Simulation summary

| compound | symmetry | functional | net magnetization [μ_B/atom] |
|---|---|---|---|
| Ba<sub>4</sub>O<sub>12</sub>Sn<sub>3</sub>V | I4/mmm | r2SCAN+U | 0.05 |
| CrRh4CuAl2 | P4/mmm | r²SCAN | 0.00 |